Computed values

compound  symmetry  method  formation energy [eV atom⁻¹]
Y2Rh  I4/mmm  DFT-r2SCAN  -0.6
Sn5Ir4Hf4MgLi6  I-4  DFT-r2SCAN  -0.6
PdHfGe  F-43m  DFT-r2SCAN  -0.8
Pd6Ni2Fe3Si2  I-43m  DFT-r2SCAN  -0.3
BeAlB4  Cmcm  rev-vdW-DF2  -0.1
ordered In0.5Ga0.5Se  R3m  DFT-r2SCAN  -0.7
AlGaNb2Ti4H2  Amm2  DFT-PBEsol  -0.4
NiBeSi  P42/mmc  DFT-r2SCAN  -0.2
Al4CoSr  Pmma  DFT-r2SCAN  -0.4
ordered Hf1.25Zr1.75N4  Amm2  DFT-HSE06  -1.7
SmHfZr4GeNbO16  P1  DFT-r2SCAN  -3.4
LiSi5C5  P3m1  DFT-r2SCAN  -0.2
Sr4Ta3VO12  I41/a  DFT-r2SCAN  -3.2
YCsO2  P63/mmc  r2SCAN0  -2.9
PbMg2CaBa2Sb3  P-3m1  DFT-r2SCAN  -1.0
GaZn2AgO4  I-42m  DFT-r2SCAN  -1.4